{"compound": "Cl substituting for Si at the tetragonal MoSi2(110)/N-terminated WC-type TaN(0001) coincidence interface", "system": "solute coverage 1 atom per 0.71 nm², 4:9 coincidence cell, 0.1° rotation, TaN strained 2.8% and 2.5%", "method": "DFT-r2SCAN", "remark": "not checked against measurements; an idealized interface, with no sites tried inside the TaN; the fracture surfaces are metastable; the host has moments that may be an artifact", "E_seg at the TaN fracture surface vs. a bulk MoSi2 substitutional site (negative = bound) [eV]": -5.76}
{"compound": "Si-site Mn at the commensurate tetragonal MoSi2(110)/TiN(111) heterointerface, Ti-terminated on the TiN side", "system": "solute coverage 1 atom per 0.71 nm², 4:9 coincidence cell, 0.1° rotation, TiN strained 0.9% and 0.6%", "method": "DFT-r2SCAN", "remark": "not checked against measurements; an idealized interface, with no sites tried inside the TiN; the conductor would break within itself first", "E_seg at the TiN fracture surface vs. a bulk MoSi2 substitutional site (negative = bound) [eV]": 0.25}